Relaxed structures from a DFT study of the reaction SiH3Cl* → SiH3* + Cl* on Si-terminated MnP-type RhSi(011) (axes b < a < c) precovered with 4.4 CH2CHCH2 per nm²

They can include metastable forms and reference structures, such as a clean host or a free molecule. Learned potentials proposed many of the starting structures, and made any amorphous part.

A slab (C21H35Rh48Si48), relaxed in rev-vdW-DF2 with the first 48 atoms held:
152
Lattice="13.2151 0 0 -5.5688 11.9845 0 0 0 27.5" pbc="T T F"
Si 12.645 1.027 6
Si 5.431 1.414 6
Si 7.949 4.023 6
Si 0.735 4.41 6
Si 3.253 7.019 6
Si 9.255 7.406 6
Si -1.443 10.016 6
Si 4.559 10.403 6
Rh 10.353 0.718 6.726
Rh 1.421 2.201 6.726
Rh 5.657 3.714 6.726
Rh 9.94 5.197 6.726
Rh 0.961 6.71 6.726
Rh 5.244 8.194 6.726
Rh -3.735 9.707 6.726
Rh 0.548 11.19 6.726
Rh 3.475 0.243 6.992
Rh 7.711 1.756 6.992
Rh -1.221 3.239 6.992
Rh 3.015 4.752 6.992
Rh 7.298 6.235 6.992
Rh -1.681 7.748 6.992
Rh 2.602 9.231 6.992
Rh 6.838 10.744 6.992
Si 3.701 2.543 7.718
Si 9.702 2.93 7.718
Si -0.995 5.539 7.718
Si 5.006 5.926 7.718
Si 7.524 8.535 7.718
Si 0.31 8.922 7.718
Si 2.828 11.531 7.718
Si -4.386 11.918 7.718
Si 0.161 2.173 8.795
Si 6.162 2.559 8.795
Si 8.68 5.169 8.795
Si 1.466 5.556 8.795
Si 3.984 8.165 8.795
Si -3.23 8.552 8.795
Si -0.712 11.161 8.795
Si 5.289 11.548 8.795
Rh 6.848 0.35 9.521
Rh 11.084 1.863 9.521
Rh 2.152 3.346 9.521
Rh 6.388 4.859 9.521
Rh -2.544 6.343 9.521
Rh 1.692 7.856 9.521
Rh 5.975 9.339 9.521
Rh -3.004 10.852 9.521
Rh 4.246 1.403 9.737
Rh -0.461 4.393 9.701
Rh 3.762 5.935 9.728
Rh 3.355 10.376 9.704
Rh 7.565 11.918 9.705
Rh 8.449 2.949 9.751
Rh 8.039 7.376 9.765
Rh -0.941 8.936 9.829
Si 9.101 0.727 10.448
Si 1.942 1.083 10.463
Si 4.407 3.72 10.452
Si 10.464 4.09 10.456
Si -0.28 6.689 10.473
Si 8.238 9.706 10.46
Si 1.066 10.09 10.506
Si 5.752 7.067 10.573
Si 2.353 6.72 11.61
Si 5.643 0.315 11.729
Si 11.639 0.803 11.675
Si 0.943 3.405 11.693
Si 6.901 3.737 11.675
Si 9.483 6.385 11.652
Si 4.789 9.344 11.651
Si -2.468 9.799 11.67
Rh -1.399 3.171 12.143
Rh 3.269 0.129 12.184
Rh 7.697 1.498 12.21
Rh 3.006 4.515 12.173
Rh 2.442 9.124 12.168
Rh 6.825 10.563 12.154
Rh 4.145 11.548 12.344
Rh 0.667 1.134 12.409
Rh 4.948 2.466 12.405
Rh 7.199 6.08 12.415
Rh -1.768 7.559 12.386
Rh 8.811 8.602 12.427
Rh 9.127 4.063 12.457
Rh 0.294 5.588 12.455
Rh 4.501 7.088 12.639
Rh -0.202 10.049 12.638
Si 0.649 7.839 12.961
Si 2.668 2.286 13.238
Si -1.983 5.243 13.249
Si 9.954 1.883 13.27
Si 5.17 4.835 13.264
Si 6.552 8.389 13.26
Si -4.283 10.942 13.309
Si 1.932 11.271 13.307
H -2.39 10.225 14.38
C 9 4.85 14.529
C 8.036 5.943 14.475
C -1.915 8.112 14.471
H 3.797 9.052 14.481
C -1.57 9.525 14.506
H -0.574 1.388 14.632
C 4.777 2.636 14.655
H 8.474 6.919 14.719
C 4.414 8.186 14.743
H 5.386 1.735 14.787
H 2.7 6.88 14.801
H -2.945 7.94 14.799
H 8.573 3.896 14.876
C 3.783 6.968 14.912
C -0.366 10.082 14.909
C 3.328 2.464 15.034
C 5.448 3.929 14.965
C 10.411 5.131 14.976
H -1.217 7.482 15.042
C 10.516 1.645 15.127
H 6.534 3.778 15.069
H 7.128 5.766 15.059
C 5.851 8.469 15.059
H -0.343 11.126 15.225
C 2.316 11.331 15.216
H 3.421 11.341 15.183
H 0.397 9.432 15.341
H 7.588 10.918 15.333
C -4.549 11.137 15.256
H 1.139 0.239 15.402
H 10.297 0.592 15.366
H 7.651 1.514 15.45
C 11.971 1.88 15.353
H 10.86 4.26 15.467
H 4.278 6.175 15.47
H 5.988 9.452 15.53
H 3.159 1.542 15.614
H 2.907 3.331 15.565
H -2.717 6.003 15.64
H 6.29 7.689 15.699
H 2.035 10.408 15.741
H 9.901 2.256 15.809
C 7.386 0.558 15.919
H 5.06 4.427 15.871
C -0.69 2.601 16.334
C -3.788 10.406 16.301
H 0.394 2.707 16.414
H -2.804 10.818 16.555
H 8.041 8.86 16.762
C 6.63 0.573 17.025
C -4.199 9.311 16.954
H -1.293 3.106 17.094
H 6.287 1.511 17.465
H 0.767 11.634 17.532
H -3.575 8.838 17.714
